Computed values

α-cristobalite SiO2(101) with 4.9 single silanols per nm², band of the Ru-C stretch of CH2 bonded to C and Ru (mixed with the skeletal bend at C bonded to three C and Ru; 2 modes per cell) at the reacting site after the step O-H* + Ru(EtCp)(dmpd) → O-Ru(dmpd)* + EtCpH (dmpd = 2,4-dimethylpentadienyl), 1.6 nm² cell by DFT-PBEsol (remark: not checked against measurements; the product may have lower forms; rough, from few k-points) → infrared intensity (per cell, summed over both in-plane directions) 3.5 km/mol
interstitial Mg in amorphous Si4O5N2, charge 0, mean over cells' lowest sites by PBEsol on r²SCAN geometries (remark: not checked against measurements; a learned potential made the glass) → solution energy (against bulk Mg) -0.56 eV, solution energy (against a free Mg atom) -2.28 eV
HfO2 in Pca21, Zr on Hf's site next to interstitial O, charge +1, spin 1/2, about C1 symmetry, nucleus: O with 1 O at 1.31 Å, 1 Hf at 2.14 Å and 1 Zr at 2.20 Å, part of the defect and with the most spin by r²SCAN on HSE06 geometries (remark: this charge is never the stable one; the electron may be partly the host's own; in a test radical the isotropic part was over 25% off the all-electron value) → isotropic ¹⁷O hyperfine coupling a -60.6 MHz, axial ¹⁷O hyperfine coupling b (A∥ = a + 2b) -80.3 MHz
amorphous phase of In-Ga-Zn-O with 3:1:1 cation stoichiometry, O atom (bonded to 3 In at 2.10 to 2.14 Å), defect-free, quenched sample 8 by LAK on r²SCAN geometries (remark: such values missed their lab check; a learned potential made the glass) → quadrupole coupling C_Q of ¹⁷O 4.04 MHz
pristine Rh(111), ordered monolayer of the amine C6H7N (R-NH2 → RNH2*, R = phenyl), 3.22 molecules per nm², 1 per cell by optB88-vdW on rev-vdW-DF2 geometries (remark: this kind of calculation missed its lab check; such changes were mostly too negative; noisy by about 0.05 eV) → change in work function on coating -2.14 eV
diamond cubic Si in Fd-3m, Ga on Si's site next to S on Si's site, net spin 0 μB at charge +1 and 1 μB at charge 0 by HISS (remark: from an extrapolated curve; such barriers missed their lab check, and real ones can be far lower) → classical capture barrier from the configuration-coordinate curves (electron capture at charge +1) 0.12 eV
amorphous InGaZnO4 with a surface OH density of 6.9 nm⁻², Br atom (in Br2HOSn; bonded to Sn; one of 2 alike) of the adsorbed product of the step O-SnBr3* + H2O → O-SnBr2(OH)* + HBr (earlier: SnBr4 binds at O-H and loses Br as HBr), coverage 0.86 per nm² by r²SCAN ΔSCF on r²SCAN+rVV10 geometries (remark: not checked against measurements; one small patch, and a learned potential made the glass; the surface is metastable, as it has a lower form; the product may have lower forms) → core-level Br 3d5/2 binding-energy shift (relative to Br bonded to Sn in gaseous SnBr4) -2.47 eV, initial-state part of the Br 3d5/2 shift (relative to Br bonded to Sn in gaseous SnBr4) -1.63 eV, final-state (screening) part of the Br 3d5/2 shift (relative to Br bonded to Sn in gaseous SnBr4) -0.84 eV
MgO, pair made of a F dopant on an O site and a Ti dopant on a Mg site, in its lowest form at each charge by DFT (r2SCAN) (remark: the supercell may bias an open shell's anisotropy; not checked against measurements) → lowest principal value of the elastic dipole (positive if it expands the crystal) (charge 0) 4.2 eV, middle principal value of the elastic dipole (positive if it expands the crystal) (charge 0) 8.7 eV, highest principal value of the elastic dipole (positive if it expands the crystal) (charge 0) 13.4 eV
interstitial C near the polar-face SiO2/4H-SiC interfaces, model 3, 5.0 Å into the amorphous SiO2 from interface 2, the C face, (000-1), of 4H-SiC against SiO2, bonded to 1 O + 1 Si at charge +2, bonded to 1 O + 2 Si at charge -2 by hybrid DFT (HSE06) (remark: one site in one model; includes a wider rearrangement of the stack; not converged with the cell's size; this method missed its lab check; includes rebonding) → mass-weighted displacement ΔQ between the charge states (+2/0) 7.4 amu^½ Å
monoclinic HfO2, space group P21/c, doped with lanthanum (6.25% of cation sites) and containing 1.56% compensating oxygen vacancies, clamped to the polar phase's (111) plane at +3% biaxial strain, in its own lowest orientation, one quasi-random Hf30La2O63 cell by DFT-PBEsol (remark: not checked against measurements) → mean static permittivity (at fixed strain) 20.4, static permittivity normal to the film (at fixed strain, with its long axis at about 55° to the film's normal, its twofold axis at about 55° to the film's normal and the normal within its obtuse angle) 20.2, mean optical permittivity 5.06, lowest principal static permittivity (at fixed strain) 16.9, middle principal static permittivity (at fixed strain) 20.9, highest principal static permittivity (at fixed strain) 23.3
cubic CNb in Fm-3m, Hf diffusing by the vacancy mechanism, on Nb's site, paired with a vacancy of Nb by optB86b-vdW on r²SCAN geometries (remark: the same calculation in r2SCAN missed its lab check) → activation energy of diffusion at a fixed vacancy concentration 5.30 eV
ZrN in Fm-3m, Cd migration by the vacancy mechanism, on Zr's site, paired with a vacancy of Zr by optB86b-vdW on r²SCAN geometries (remark: the same calculation in r2SCAN missed its lab check) → activation energy of diffusion at a fixed vacancy concentration 3.98 eV
Al(CH3CH(CH2)CH3)2(CH3O) adsorbed on Al-terminated D023-ZrAl3(110) by r²SCAN+rVV10//rev-vdW-DF2 (remark: the same calculation in rev-vdW-DF2 missed its lab check on binding energies; some starts fell apart, so it may be short-lived) → harmonic free energy of adsorption at 10 Pa (200 °C) -0.87 eV, harmonic free energy of adsorption at 10 Pa (300 °C) -0.56 eV, harmonic free energy of adsorption at 10 Pa (400 °C) -0.24 eV
O vacancy near the interface of HfO2/SiO2 on Si(001) (model 2), 2.0 Å into the amorphous HfO2 from interface 3, the second interface of SiO2 with HfO2, at a site bonded to 3 Hf by DFT (r2SCAN) (remark: one site in one model; a metastable level in HSE06; a nearby site is lower; a lower state of another sort isn't counted; the same calculation in HSE06 missed its lab check) → transition level above valence band of Si (+1/0) 0.46 eV
pristine Ir(111), surface Ir atom (bonded to 9 Ir, and to C and Co of the adsorbate; 0.1 Å above the adsorbate-free surface's top heavy atom; one of 3 alike) beside intact adsorbed dicobalt hexacarbonyl tert-butylacetylene, coverage 0.63 per nm² by r²SCAN+rVV10 (remark: partly dissociated, with a bond stretched by over 18%; at best metastable, as a reacted form is lower) → shortest bond length Ir-Ir 2.69 Å, longest bond length Ir-Ir 2.83 Å, bond length Ir-C (to the adsorbate) 2.04 Å, bond length Ir-Co (to the adsorbate) 2.56 Å
the gas-phase protolysis In(NH2)F2 + NH3 → In(NH2)2F + HF by PW6B95-D3(BJ)//ωB97X-D3(BJ) → reaction enthalpy at 298 K 43.6 kJ/mol
shorted MIM capacitor with Pt(110) electrodes and a tetragonal (P42/nmc) HfO2(100) dielectric, 8 cation planes thick, clamped to the polar phase's lattice, pseudocubic indices, fourfold axis in the plane along the polar phase's long axis, fcc Pt strained to fit the film, abrupt single-domain model, at the wider of its two interfaces by r²SCAN+rVV10 (remark: not checked against measurements; the electrode is strained by up to 6.2%; the film didn't stay uniform, so its phase and any polarization are only the starting ones; an electrode reconstructed; the film reconstructed here) → areal density of contacts from the film's O to the electrode's Pt 7.6 per nm², shortest length of contacts from the film's O to the electrode's Pt 2.03 Å, mean length of contacts from the film's O to the electrode's Pt 2.07 Å, areal density of contacts from the film's Hf to the electrode's Pt 15.3 per nm², shortest length of contacts from the film's Hf to the electrode's Pt 2.74 Å, mean length of contacts from the film's Hf to the electrode's Pt 3.13 Å
amorphous Al2O3 on amorphous InGaZn4O7, Zn atom (bonded to 4 O at 1.98 to 2.22 Å; 2.5 Å from the defect's centre; 1.2 Å into the amorphous Al2O3 from the interface) at N on O's site with added H (charge +5; spin moment 1 μB; 1.1 Å into the amorphous InGaZn4O7 from the interface) in a stack by PBEsol ΔSCF on HSE06 geometries (remark: atoms' shifts narrowly missed their lab check; one small model of the interface; the mean of any spin-split line; includes a wider rearrangement of the stack; atoms move off their sites; includes this model's interface dipole) → core-level Zn 2p binding-energy shift (relative to the mean line inside the amorphous InGaZn4O7 without the defect) 1.94 eV
cubic Mo in Im-3m, pair of substitutional copper (replacing molybdenum) and interstitial oxygen atoms, 108-site supercell, 2.66 Å apart, sharing no host neighbours, O beside 5 Mo by RPBE on rescaled r²SCAN geometries (remark: not checked against measurements; the interaction reaches far, so further shells and periodic images may matter) → binding energy (positive if they attract) 0.510 eV
HfO4Zr in Pc, pair made of a W dopant on a Hf site and the O vacancy, polar orthorhombic phase, Hf and Zr in alternate (001) planes, charge -2, on the O site with 2 Zr at 2.04 to 2.16 Å and 1 Hf at 2.13 Å, atom: Zr with 6 O at 2.19 to 2.50 Å and 1 W at 2.70 Å, 1.8 Å from the defect by PBEsol ΔSCF on r²SCAN geometries (remark: such values missed their lab check, which had only other elements; less sure, as charge may have moved towards the hole) → core-level Zr 3d binding-energy shift (relative to the perfect crystal) -2.04 eV
beta-Ga2O3, pair made of a Ge dopant on a Ga site and a N dopant on an O site, charge +1, spin 1/2, on the Ga site with 4 O at a mean 1.84 Å and the O site with 3 Ga at a mean 1.87 Å, about C1 symmetry, nucleus: Ge with 3 O at 1.76 to 1.77 Å and 1 N at 1.83 Å, part of the defect, 1.83 Å from the atom with the most spin by hybrid DFT (HSE06) (remark: the isotropic part lacks core polarization) → principal ⁷³Ge hyperfine value (smallest in size) 19.7 MHz, principal ⁷³Ge hyperfine value (middle in size) 20.4 MHz, principal ⁷³Ge hyperfine value (largest in size) 21.6 MHz
orthorhombic N2OSi2 in Cmc2_1, pair made of an Al dopant on a Si site and an O-on-N antisite, charge +1, spin 1/2, about C1 symmetry by PBEsol on HSE06 geometries → net spin on all the Al atoms 0.00 electrons, net spin on all the N atoms 0.87 electrons, net spin on all the O atoms 0.14 electrons, net spin on all the Si atoms 0.00 electrons
Be-doped polar orthorhombic ZrO2 (Pca2₁) with Be on 3.12% of cation sites and charge-compensating vacancies on 1.56% of O sites, clamped to the polar phase's (111) plane at -2% biaxial strain, in its own lowest orientation, one quasi-random Zr31BeO63 cell by r²SCAN+rVV10 (remark: not checked against measurements) → shortest edge of the pseudocubic cell 5.029 Å, middle edge of the pseudocubic cell 5.039 Å, longest edge of the pseudocubic cell 5.227 Å
homogeneous gas-phase protolytic reaction between IrF6 and H2O2 producing Ir(OOH)F5 and HF by PW6B95-D3(BJ)//ωB97X-D3(BJ) (remark: the same calculation in ωB97M-V missed its lab check on transition metals' reaction enthalpies; spin-contaminated; strong spin-orbit coupling is left out) → reaction enthalpy at 298 K -88.7 kJ/mol
H interstitial near the o-Hf0.5Zr0.5O2(100)/a-Al2O3 interface, 3.5 Å into the amorphous Al2O3 from interface 1, bonded to 1 O at charge +1, bonded to 2 Al at charge -1 by DFT (r2SCAN) (remark: one site in one model; its depth differs with its charge; the same calculation in HSE06 missed its lab check) → transition level above valence band of orthorhombic Hf0.5Zr0.5O2 (+1/-1) 3.31 eV
InP, pair made of a Be dopant on an In site and a S dopant on a P site, charge 0, atom: Be with 3 P at 2.22 Å and 1 S at 2.36 Å, part of the defect by r²SCAN ΔSCF (remark: such values missed their lab check, which had only other elements; one k-point can split like atoms by about 0.3 eV; functionals differ on Be's initial-state shifts) → initial-state part of the Be 1s shift (relative to Be on In's site at charge -1) 0.58 eV, final-state (screening) part of the Be 1s shift (relative to Be on In's site at charge -1) 0.19 eV
hexagonal GaN in P6_3mc, PKA on the N sublattice, wurtzite structure, bonded to 4 Ga, 192-atom cell at 0 K, kicked about 3° off [10-10], 59° from pointing at a bonded neighbour, on a line that passes 0.5 Å from the Ga atom 3.7 Å ahead, one trajectory after a recoil of 20.6 eV by DFT (r2SCAN) (remark: not checked against measurements) → potential energy over the perfect crystal's (at the trajectory's highest frame) 16.63 eV
product complex for the gas-phase silylation reaction Al(CH3)2Cl + Si2Cl6 → Al(SiCl3)(CH3)Cl + SiCl3CH3, singlet by ωB97X-D3(BJ) → Al-C distance (bond that the reaction breaks) 4.47 Å, Al-C Mayer bond order (bond that the reaction breaks) 0.00, Si-Si distance (bond that the reaction breaks) 4.56 Å, Si-Si Mayer bond order (bond that the reaction breaks) 0.00, Al-Si distance (bond that the reaction forms) 2.43 Å, Al-Si Mayer bond order (bond that the reaction forms) 0.83
gaseous Pd(CO)3, name: tricarbonylpalladium by binary-encounter-Bethe (BEB) theory on G0W0 levels//ωB97X-D3(BJ) (remark: not checked against measurements) → total electron-impact ionization cross section at 10 eV 0.233 Å², total electron-impact ionization cross section at 12 eV 1.09 Å², total electron-impact ionization cross section at 15 eV 2.30 Å², total electron-impact ionization cross section at 20 eV 4.96 Å², total electron-impact ionization cross section at 30 eV 9.53 Å², total electron-impact ionization cross section at 50 eV 13.7 Å²
SiO2 on the polar planes of GaN, Ga atom (bonded to 3 N at 1.86 to 1.91 Å; 1.3 Å from the defect's centre; 1.0 Å into the GaN from the interface at the Ga face (0001) of GaN) at a Ga dangling bond (backed by three N) with added Cl (charge +2; 0.1 Å into the amorphous SiO2 from the interface at the Ga face (0001) of GaN) in a stack by PBEsol ΔSCF on HSE06 geometries (remark: atoms' shifts narrowly missed their lab check; one small model of the interface; the passivant doesn't stay bonded at the defect; the defect has rebonded away from its first site) → core-level Ga 2p binding-energy shift (relative to the same atom without the defect) 2.12 eV, initial-state part of the Ga 2p shift (relative to the same atom without the defect) 2.17 eV, final-state (screening) part of the Ga 2p shift (relative to the same atom without the defect) -0.05 eV
intermediate in the aqueous oxidation of the Si-Si bond of SiH(SiH3)F-SiH3 (a cluster model of silicon) by H2O2 with HCl, 3 further explicit waters, etchant at 1 mol/L, its parts already together, multistep oxidation; at this point: adduct by ωB97M-V/SMD//B3LYP-D4 → Si-Si Wiberg bond order (bond to the leaving group) 0.94, intrinsic atomic orbital charge on the central Si 0.76 e, intrinsic atomic orbital charge on the leaving Si 0.34 e, Si-O Wiberg bond order (new bond) 0.34
pristine Al(111), ordered monolayer of the carboxylic acid C12H22O2 (R-COOH → RCOO* + ½ H2, R = undec-10-enyl), 3.63 molecules per nm², 1 per cell by r²SCAN+rVV10 on rev-vdW-DF2 geometries (remark: not checked against measurements) → work function of the uncoated surface 4.17 eV